V2MoCr (Fm-3m), uniaxially strained by +1.5% along [110], zero transverse strain / r²SCAN-L / computed energy gap: 0.00 eV
La2AgGa3 (Cm) / SevenNet-l3i5 (machine-learned potential) (remark: without LO-TO splitting) / maximum zone-center phonon frequency (no LO-TO splitting): 178 cm^-1
manganese carbodiimide (P-6m2) / HSE06 / largest on-site spin moment: 4.508 μB
WPtRu (P4/nmm) / PET-OMat-S (machine-learned potential) / bulk modulus B: 257 GPa
Lu4Pd3PtP4 (Fmm2) / r2SCAN / ρ_calc: 10.26 g cm⁻³ / mean NN distance: 2.570 Å / lattice parameter a: 7.514 Å / cell parameter along the b axis: 8.158 Å / unit-cell parameter c: 14.13 Å / mean Pt–neighbor distance (3 nearest neighbors): 2.360 Å
NiAuAg2 (R3m) / HSE06 / electronic density of states near the Fermi level (within about 0.2 eV): 0.286 states/eV per atom / DOS spin polarization near E_F: -17.15 % / largest on-site spin moment: 1.188 μB
scandium niobate (C2/c) / rev-vdW-DF2 (remark: doubtful: it includes the strain energy of another functional's geometry) / formation enthalpy: -3.19 eV atom⁻¹
Li4NCl (R-3m), -1% biaxial strain in the (0001) plane / PBEsol / out-of-plane strain ε_⊥ for the (0001) orientation: 0.421 %